First-principles data

Compound	Symmetry	Case	Functional	Result
CoWP	Pnma	+1.8% shear strain between [001] and [100]	PBEsol	strain energy per atom 1.693 meV per atom; shear stress 2.533 GPa
rock-salt PbTe	Fm-3m	+1% uniaxial strain along [001]	GFN1-xTB (tight binding)	strain energy per atom 2.937 meV per atom; σ (uniaxial, tension positive) 3.037 GPa